Calculated properties

Crystal, Space group, Case, Functional, Surface energy [J/m2]
rhombohedral C4 Ta3 Ti1, R-3m, "(11-20) surface plane, film 6.2 angstroms in thickness", DFT (PBEsol), 3.76
cubic Br6 Fr2 Pd1, Fm-3m, "(111) surface plane, film 12.4 angstroms in thickness", PET-MAD-S 1.6+D3(BJ) (machine-learned potential), 0.21